Simulation summary

| Formula | Space group | Theory | V/N [Å^3/atom] |
|---|---|---|---|
| Mg4PAsI2 | P2/m, no. 10 | r2SCAN meta-GGA | 24.4 |
| Ta3VC2Si2 | Pm, no. 6 | SevenNet-l3i5 (machine-learned potential) | 13.4 |